Calculated properties

formula; method; remark; 200 °C forward rate constant, log10(k/s⁻¹); 300 °C forward rate constant, log10(k/s⁻¹); 400 °C forward rate constant, log10(k/s⁻¹); lg(k_rev/s⁻¹) at 300 °C, site-normalised, unit coverages
SiHCl(a) → SiCl(a) + H(a) on the Mo(110) facet; harmonic transition-state theory on rev-vdW-DF2; this method missed its lab check on barriers; 11.8; 12.0; 12.1; 8.2